{"formula": "a single W adatom on one layer of pseudomorphic Au on W(110)", "xc": "r2SCAN+rVV10", "remark": "this method missed its lab check on metal adatoms; a lower site may have been missed; functionals disagree on its spin; the added element's arrangement is assumed; one such structure, met by chance", "adsorption energy from the free atom, once it has entered or rearranged the surface [eV]": -7.301}
{"formula": "isolated Mo adatom on Cu(111) with 25% W in the top layer", "xc": "GGA-PBEsol", "remark": "the same calculation in r2SCAN+rVV10 missed its lab check on metal adatoms; functionals disagree on its spin; the added element's arrangement is assumed; one such structure, met by chance", "adsorption energy from the free atom, once it has entered or rearranged the surface [eV]": -6.401}